{"compound": "SnGaMg6", "space_group": "No. 123", "method": "PBEsol", "energy of formation [eV/atom]": -0.12}
{"compound": "PbSnSeTe", "space_group": "No. 5", "method": "PBEsol", "energy of formation [eV/atom]": -0.38}
{"compound": "Ga2BaO4", "space_group": "No. 182", "method": "HSE06", "energy of formation [eV/atom]": -2.29}
{"compound": "NaAsTe2", "space_group": "R-3m", "method": "r2SCAN", "energy of formation [eV/atom]": -0.41}
{"compound": "Cu3RuTi4", "space_group": "No. 99", "method": "LDA", "energy of formation [eV/atom]": -0.16}
{"compound": "InAl2NAs2", "space_group": "Immm", "method": "r2SCAN-L", "remark": "doubtful: it includes the strain energy of another functional's geometry", "energy of formation [eV/atom]": -0.10}
{"compound": "CsK3AuCl3", "space_group": "Pm-3m", "method": "LDA", "energy of formation [eV/atom]": -1.56}
{"compound": "Al3GaLa", "space_group": "No. 107", "method": "PET-MAD-S 1.6 (machine-learned potential)", "energy of formation [eV/atom]": -0.50}
{"compound": "HgSn2MgSe4", "space_group": "No. 10", "method": "PET-OMAD-S (machine-learned potential)", "energy of formation [eV/atom]": -0.55}
{"compound": "RhKTe2", "space_group": "No. 164", "method": "PBEsol", "energy of formation [eV/atom]": -0.63}
{"compound": "Ag2Y2Te3Se", "space_group": "No. 8", "method": "WC", "remark": "doubtful: it includes the strain energy of another functional's geometry", "energy of formation [eV/atom]": -0.98}
{"compound": "FeRh2Sn", "space_group": "I4/mmm", "method": "SevenNet-0 (machine-learned potential)", "remark": "not the ground state", "energy of formation [eV/atom]": -0.32}
{"compound": "ZrTiGe2Si2", "space_group": "No. 22", "method": "r2SCAN+SOC", "energy of formation [eV/atom]": -0.45}
{"compound": "NbK3O4", "space_group": "No. 139", "method": "HSE06", "energy of formation [eV/atom]": -1.77}
{"compound": "Ti2GeO", "space_group": "No. 160", "method": "RPA@r2SCAN", "energy of formation [eV/atom]": -1.40}
{"compound": "Sn2GePb9", "space_group": "No. 156", "method": "AM05", "energy of formation [eV/atom]": 0.30}
{"compound": "tetragonal Pt2Si", "method": "RPA@r2SCAN", "remark": "doubtful: it includes the strain energy of another functional's geometry", "energy of formation [eV/atom]": -0.66, "observed": "formation enthalpy = -213 kJ/mol (298 K)"}
{"compound": "Sc2PSe", "space_group": "No. 123", "method": "TPSS", "energy of formation [eV/atom]": -1.70}
{"compound": "InLiS2", "space_group": "No. 31", "method": "PET-OMAD-S (machine-learned potential)", "energy of formation [eV/atom]": -0.87}
{"compound": "MgAs2", "space_group": "No. 98", "method": "rSCAN", "energy of formation [eV/atom]": -0.43}
{"compound": "NaPS", "space_group": "No. 11", "method": "RPA@r2SCAN", "energy of formation [eV/atom]": -0.76}
{"compound": "Hf2N2Se", "space_group": "No. 164", "method": "WC", "remark": "doubtful: it includes the strain energy of another functional's geometry", "energy of formation [eV/atom]": -1.72}
{"compound": "Ni5Ta", "space_group": "No. 65", "method": "AM05", "remark": "doubtful: it includes the strain energy of another functional's geometry", "energy of formation [eV/atom]": -0.25}
{"compound": "BiIn3Sb4O12", "space_group": "No. 1", "method": "SevenNet-l3i5 (machine-learned potential)", "energy of formation [eV/atom]": -1.34}